ωB97X-D3(BJ) predicts that the oxidative addition of PH₃ to Rh(C₂H₄)₂(acac) in the gas phase, giving RhH(C₂H₄)₂(acac)(PH₂) (acac: acetylacetonate) has a product P-H distance for the bond that was broken of 2.67 Å, a Mayer's bond order for the ruptured phosphorus-hydrogen bond in the reaction product of 0.03, a r(Rh–P) for the bond formed in the product of 2.30 Å, a product Mayer bond order for the newly created Rh–P bond of 1.06, a r(Rh–H) for the bond formed in the product of 1.55 Å and a product Mayer bond order for the newly created Rh–H bond of 0.74.